{"formula": "In", "case": "(001) thin film, approximately 13 Å thick, with Ti on the outermost In sites", "xc": "GGA-PBE", "spin polarization near the Fermi level [%]": 17.70, "largest atomic spin magnetic moment [μB]": 0.933}
{"formula": "o-HfO₂(100) slab", "sg": "Pca2₁", "case": "slab thickness = 5.2 Å", "xc": "HSEsol", "CBM depth below vacuum [eV]": 3.00, "lab value": "HfO2 (phase not stated): electron affinity = 2.5 eV"}